Computed values

Formula	Space group	Method	Atomic volume [Å3/atom]
V3C2	Cmcm	r2SCAN	10